| Compound | Symmetry | Case | Method | Remark | Result |
|---|---|---|---|---|---|
| Ta at the Rh(111)/TiN(111) coincidence interface with N-terminated TiN | - | one solute atom per 1.00 nm², matched at 16:13 surface cells, rotated by 13.9°, TiN strained by -0.4% and -0.4% | r²SCAN | not checked against measurements; an idealized interface, with no sites tried inside the TiN; the host has moments that may be an artifact | surface segregation energy E_seg^surf relative to substitution in bulk Rh, solute on the TiN fracture surface (negative if bound) 0.07 eV |
| O vacancy near the interface of orthorhombic HfO2(100) on amorphous SiO2 | - | 2.1 Å into the amorphous SiO2 from interface 2, at a site bonded to 2 Si | HSE | one site in one model; not converged with the cell's size; this method missed its lab check; includes rebonding | ΔQ = (Σ mi ΔR_i²)^½ between charge states +2 and 0 21.2 amu^½ Å |
| atomic nitrogen adsorbed on RuAl(110) exposing both Al and Ru atoms | - | - | RPBE//rev-vdW-DF2 | the same calculation in rev-vdW-DF2 missed its lab check | formation energy with NH3(g) and H2(g) as reference states 0.34 eV |
| AlF3 | - | recoiling F atom, α-AlF3 structure, bonded to 2 Al, 176-atom cell at 0 K, kicked about 3° off [11-20], 39° from pointing at a bonded neighbour, on a line that passes 0.2 Å from the F atom 4.8 Å ahead | r²SCAN molecular dynamics | not checked against measurements; from the kinematics of one head-on collision with a free atom | kinematic threshold energy Eth of incident H ions for any lasting lattice damage 113 eV; kinematic threshold energy Eth of incident He ions for any lasting lattice damage 37.6 eV; kinematic threshold energy Eth of incident B ions for any lasting lattice damage 23.4 eV; kinematic threshold energy Eth of incident F ions for any lasting lattice damage 21.6 eV; kinematic threshold energy Eth of incident Ar ions for any lasting lattice damage 24.7 eV; kinematic threshold energy Eth of incident As ions for any lasting lattice damage 33.5 eV |
| clean TiN(100) | - | reaction CoCp(CO)2 → Co(C5H5)(CO)* + CO* (dissociative adsorption), 1.16 nm² cell | r²SCAN+rVV10 | - | zero-point energy correction to the transition-state energy relative to the separated reactants -0.05 eV; ZPE(product) − ZPE(separated reactants) -0.03 eV |
| N on Si's site near the interface of pseudomorphic Si0.75Ge0.25 on Si(001) | - | 7.2 Å into the Si from interface 1 | HSE | one site in one model; this method missed its lab check | (+1/0) charge transition level above the VBM of Si0.75Ge0.25 0.19 eV; (0/-1) charge transition level above the VBM of Si0.75Ge0.25 0.63 eV |
| cation-codoped polar orthorhombic Hf0.5Zr0.5O2 containing Sr (6.25% of cation sites) and W (6.25% of cation sites) | - | stress-free, one quasi-random Hf14Zr14Sr2W2O64 cell, single domain, axis 1 the long one and 3 along the polarization as counted from fluorite | HSE | not checked against measurements | piezoelectric constant e33 -1.83 C/m²; piezoelectric constant e31 -3.27 C/m²; piezoelectric constant e32 -2.00 C/m²; piezoelectric constant e15 -0.45 C/m²; piezoelectric constant e24 0.50 C/m² |
| amorphous In-Ga-Zn oxide (In:Ga:Zn = 1:2:1) | - | Ga atom (bonded to 5 O; 4.00 Å from the defect) at an O vacancy with one H 2.4 Å away (charge -1; as H on metal; the missing O was bonded to 3 Ga; the metals nearest to the vacant site are Ga at 1.4 Å, Zn at 2.0 Å, Ga at 2.3 Å, Zn at 3.0 Å and Ga at 3.2 Å) | r²SCAN | not checked against measurements; a learned potential made the glass; metals trap two of the electrons, and in HSE06 such forms are almost never as stable as charge +1; without the cell's charged background, about 0.2 eV higher per unit of positive charge; with the core hole its sign may differ | Ga 1s BE shift (initial state only) vs. mean Ga BE of the defect-free film 0.19 eV; change in the atom's initial-state Ga 1s binding energy on introducing the defect 0.36 eV |
| gas-phase dissociative ionization e⁻ + Ga(NH2)(NHtBu)2 → Ga(NH2)(NHtBu) + NHtBu⁺ (rearranged) + 2 e⁻ | - | - | ωB97M-V//ωB97X-D3(BJ) | not checked against measurements | thermodynamic threshold (T = 0 K) 8.48 eV |
| amorphous In-Ga mixed oxide with a molar In-to-Ga ratio of 2:1 | - | O atom (neighbours In at 2.12 Å (which has 5 O), In at 2.13 Å (5 O), Ga at 2.20 Å (5 O), In at 2.38 Å (6 O); 2.22 Å from the defect) at an O vacancy (charge +2; the missing O was bonded to 4 In; nearest metals In at 2.2 Å, In at 2.3 Å, In at 2.3 Å, In at 2.5 Å and In at 3.6 Å) | r²SCAN with a full core hole | such values missed their lab check; a learned potential made the glass | defect-induced shift of the same atom's O K-edge onset 0.03 eV; change in oxygen K-edge X-ray absorption centroid energy from that of the same atom without the defect -0.95 eV |
| wurtzite AlN | - | complex formed by yttrium at the aluminum position and carbon at the nitrogen position, in its lowest form at each charge | HSE | not checked against measurements | ΔE^f (q = 0, hydrostatic, ΔV/V0 = -1.5%) 310 meV; ΔE^f (q = 0, hydrostatic, ΔV/V0 = +1.5%) -302 meV; change in defect formation energy at -2% biaxial strain in the (001) plane for charge state 0 813 meV; change in defect formation energy at +2% biaxial strain in the (001) plane for charge state 0 -836 meV; formation enthalpy change of the defect in charge state 0 with uniaxial loading along [100] to -1% strain, preferred orientation 144 meV; formation enthalpy change of the defect in charge state 0 with uniaxial loading along [100] to +1% strain, preferred orientation -150 meV |
| adsorbed Ag monomer on ML 1T-PtS2 | - | - | HSE06//r²SCAN+rVV10 | the same calculation in r2SCAN+rVV10 missed its lab check on barriers; the program warned about an electronic state; may depend on the cell and k-mesh | lowest hopping diffusion barrier 0.191 eV |
| wurtzite CdSe | P63mc | Pd on Cd's site | r²SCAN+rVV10 | - | nearest-neighbour Pd–Se distance, charge state 0 2.51 Å; Pd displacement from the ideal lattice site, charge state 0 0.11 Å; nearest-neighbour Pd–Se distance, charge state -1 2.49 Å; Pd displacement from the ideal lattice site, charge state -1 0.30 Å |
| a Si dangling bond (backed by three O) with added H near the interface of SiO2 on Si0.5Ge0.5(001) strained to Si | - | 3.2 Å into the amorphous SiO2 from interface 2 | HSE | one site in one model | net spin moment, q = 0 0.00 Bohr magnetons |
| Al1 Ir1 | Pm-3m | titanium diffusing by the vacancy mechanism, on Ir's site, paired with a vacancy of Ir | PBEsol on r²SCAN geometries | the same calculation in r2SCAN missed its lab check; an upper bound | Q at fixed vacancy concentration 4.75 eV |
| SiCl2F(ads) → SiCl2(ads) + F(ads) on HfSi(210) (Si termination, b < c < a setting) | - | - | r²SCAN+rVV10//rev-vdW-DF2 | the same calculation in rev-vdW-DF2 missed its lab check | ETS − EIS, with the adsorbed reactant as initial state 0.66 eV |
| Au/Pt(100) (single adatom) | - | - | transition-state theory on PBEsol with r²SCAN+rVV10's prefactor | the same calculation in r2SCAN+rVV10 missed its lab check on barriers | Γ_hop per path in the easiest direction at 25 °C 1.0 s⁻¹; Γ_hop per path in the easiest direction at 100 °C 300 s⁻¹; Γ_hop per path in the easiest direction at 250 °C 200000 s⁻¹; Γ_hop per path in the easiest direction at 400 °C 7.1e+06 s⁻¹ |
| otherwise bare InP(110) | - | reaction AsHC(CH3)3* → AsH* + H* + CH2C(CH3)2(g) (β-hydride elimination; the group's β H atom goes to a surface P atom that is bonded to its site) at two bonded surface atoms (In-AsHC(CH3)3 and P-H), 1.47 nm² cell | HSE06-D3(BJ)//r²SCAN+rVV10 | not checked against measurements | energy of reaction to the separated products 2.18 eV; energy change of reaction up to the adsorbed products 1.66 eV; energy required to desorb the gaseous product 0.52 eV |
| the reaction Sc(Me-amd)Cp2(g) + 27/5 Al(CH3CH(CH2)CH3)3(g) → Al3Sc(s) + 12/5 AlCp(g) + 81/5 CH3C(CH2)CH3(g) + 2 HCN(g) + 53/5 H2(g) | - | Me-amd: N,N'-dimethylacetamidinate | ωB97M(2) with measured sublimation enthalpies and rev-vdW-DF2's formation energy of the solid | the same calculation in ωB97M-V missed its lab check | ΔHr at 298 K 18.22 eV |
| Si0.5Ge0.5(100)-(2×1), with one H on each dimer atom | - | etch step (*Ge)2(*SiH)Ge• + SF4(g) → (*Ge)2(*SiH)GeF + SF3(g) (the dangling bond taking F from SF4), 1.22 nm² cell | r²SCAN+rVV10 | its k-points omit Γ, so the gap may be too wide; one random arrangement of the alloy | vacuum-aligned HOMO level of the starting slab -4.99 eV; position of the slab's lowest empty level prior to reaction, with the vacuum level set to zero -4.10 eV |
| single Hf adatom at a type-A step edge (square microfacet) of Ir(111) | - | - | GGA-PBEsol | - | energy change on moving from the terrace to the foot of the step -1.479 eV |
| HF-induced Si–C bond scission in Si(OH)3–CH3 (low-k OSG cluster model) in water | - | 4 further explicit waters, etchant at 1 mol/L, associative path | PBE0-D3(BJ)/SMD//B3LYP-D4 | this method missed its lab check | G(reactant complex) − G(separated reactants) at 25 °C 17.4 kJ mol⁻¹; ΔG_TS1 vs. isolated reactants (Si–F bond making plus 2 H transfers, T = 25 °C) 70.2 kJ mol⁻¹; ΔG(separated reactants → intermediate adduct) at 25 °C 34.1 kJ mol⁻¹; ΔG‡ of TS2 for Si–C cleavage with 4 H transfers at 25 °C, measured from the separated reactants 167.0 kJ mol⁻¹; free energy of the product complex with respect to the isolated reactants at 25 °C -82.8 kJ mol⁻¹ |
| freestanding (100)-oriented antipolar Pbca HfO2 thin film with a thickness of 6 cation layers | - | indexed on a 10.0 × 5.2 × 5.0 Å cell, with 1 × (O replaced by 2 F) on each face per 26 Å² cell | r²SCAN+rVV10 | not checked against measurements; the bare film is only metastable | reaction energy ΔEr of the pristine film with HF, releasing H2O, per O replaced by 2 F (negative if favourable) -2.781 eV; IP − IP_bare (each from the bulk valence band edge and averaged over both faces) 1.23 eV |
| reactant complex of the gas-phase protolysis Mo((CH3)3CN)2(N(CH3)2)2 + H2O2 → Mo((CH3)3CN)2(N(CH3)2)(OOH) + HN(CH3)2 | - | singlet | PW6B95-D3(BJ)//ωB97X-D3(BJ) | not checked against measurements | enthalpy relative to the separated reactants at 298 K -29.0 kJ mol⁻¹ |